Computed values

Formula, Symmetry, Case, Theory, Remark, Result
SiO2/Si(001) (model 4), -, "O atom (bonded to 2 Si at 1.63 to 1.64 Å with an angle of 138°; 3.2 Å from the defect's centre; 0.1 Å into the Si from the interface) at a Si dangling bond (backed by three Si, a centre of the Pb family) (charge 0; spin moment 1 μB; 1.3 Å into the Si from the interface) in a stack", HSE06 ΔSCF, atoms' shifts narrowly missed their lab check; one small model of the interface; the mean of any spin-split line, change in the same atom's O 1s binding energy on introducing the defect -0.09 eV
low-density a-InGaZnO4 model with ρ = 5.53 g·cm⁻³, -, "O atom (neighbours Ga at 1.87 Å (which has 4 O), Zn at 1.96 Å (4 O), Zn at 2.02 Å (4 O), Zn at 2.07 Å (4 O)), quenched structure 7, no defects", LAK ΔSCF on r2SCAN geometries, not checked against measurements; a learned potential made the glass, O 1s core-level binding energy shift relative to the O average in the defect-free film 0.65 eV
a-InZnO (In:Zn = 1:1), -, "O atom (neighbours Zn at 1.91 Å (which has 4 O), In at 2.15 Å (5 O), In at 2.19 Å (6 O), In at 2.20 Å (6 O)), quenched structure 3, no defects", HSE06 ΔSCF on r2SCAN geometries, not checked against measurements; a learned potential made the glass, O 1s core-level binding energy shift relative to the O average in the defect-free film 0.25 eV
alpha-quartz SiO2, P3221, "C–vacancy complex (C_Si–Va_O), charge +2, atom: O with 3 Si at 1.77 to 1.81 Å, 1.8 Å from the defect", HSE06 ΔSCF on r2SCAN geometries, such values missed their lab check; an unsure alignment, ΔE_B(O 1s) relative to the perfect crystal 3.55 eV
interface model of monoclinic HfO2(001) on a-SiO2, -, O atom (bonded to 1 H at 0.98 Å and 3 Hf at 2.13 to 2.55 Å; bonded to the added H; 3.1 Å into the monoclinic HfO2 from the interface) at an O vacancy with added 2 H (charge +4; 1.6 Å into the monoclinic HfO2 from the interface) in a stack, HSE06 ΔSCF, atoms' shifts narrowly missed their lab check; one small model of the interface; the passivant doesn't stay bonded at the defect, change in the same atom's O 1s binding energy on introducing the defect 3.47 eV
"Si0.5Ge0.5(100)-(2×1), with one H on each dimer atom", -, "O atom (bonded to 2 Si of the surface) of reacted RuO4 (split into O3Ru (on Ge and Si) and O (on Si)), coverage 0.82 per nm²", HSE06 ΔSCF on r2SCAN+rVV10 geometries, not checked against measurements; one random arrangement of the alloy; other products may be lower, O 1s core-level shift (CLS) from the line of O bound to Ru in gas-phase RuO4 -3.69 eV
α-Al2O3, R-3c, "vacancy of O next to interstitial H, charge -3, atom: O with 3 Al at 1.75 to 1.84 Å, 2.9 Å from the defect", HSE06 ΔSCF on r2SCAN geometries, such values missed their lab check, ΔE_B(O 1s) relative to the perfect crystal -2.43 eV
a-In–Ga–Zn–O with cation ratio In:Ga:Zn = 4:2:3, -, "O atom (neighbours In at 2.01 Å (which has 4 O), In at 2.17 Å (6 O), In at 2.30 Å (6 O), Zn at 2.32 Å (5 O); 2.28 Å from the defect) at an O vacancy (charge +2; the missing O was bonded to 2 In and 1 Zn; nearest metals Zn at 2.0 Å, In at 2.4 Å, In at 2.6 Å, In at 3.1 Å and Zn at 3.1 Å)", LAK ΔSCF on r2SCAN geometries, "not checked against measurements; a learned potential made the glass; without the cell's charged background, about 0.2 eV higher per unit of positive charge", O 1s core-level binding energy shift relative to the O average in the defect-free film 0.14 eV